Ga<sub>2</sub>MgSiAs<sub>4</sub> [I-42m, No. 121], vanadium-for-magnesium substitution, under the most favorable growth conditions for the defect by r2SCAN with HSE06 band edges (remark: further charges may be stable) => midgap formation energy 1.21 eV
Sc<sub>4</sub>C<sub>3</sub> [I-43d, No. 220], zirconium-for-scandium substitution (ZrSc), under the most favorable growth conditions for the defect by r2SCAN with HSE06 band edges (remark: further charges may be stable) => midgap formation energy 0.88 eV